First-principles data

formula & system & functional & remark & result \\
\hline
a-HfO$_{2}$ (6.7 OH/nm²) & reaction O-H* + HfCl4 → O-HfCl3* + HCl at a full inhibitor layer of CF3C2H4SH (bound by CF3C2H4SH + OH* → C3H4SF3* + H2O; 3.3 per nm²), less one molecule per cell,, slab cell with a surface area of 1.19 nm² & HSE06-D3(BJ)//r2SCAN+rVV10 & not checked against measurements; one patch of a glass that a learned potential made & apparent activation energy relative to the separated reactants -0.74 eV; activation barrier from the adsorbed state 0.90 eV; ΔE‡ shift of the TS level by the inhibitor (inhibited − uninhibited, best site on each) 1.02 eV; energy of the adsorbed products relative to the separated reactants -0.89 eV; reaction energy from the separated reactants to the separated products -0.64 eV \\
bare W(110) & reaction [C4H9S]* + HfCl4 → Cl* + [C4H9S]HfCl3* at a full inhibitor layer of butanethiol (bound by BuSH → C4H9S* + ½ H2; 6.1 per nm²), less one molecule per cell,, 1.48 nm² cell & optB88-vdW//r2SCAN+rVV10 & not checked against measurements; the reference layer relaxed to a lower form; the top may be a constrained point on the way into the layer & apparent activation energy relative to the separated reactants 0.01 eV \\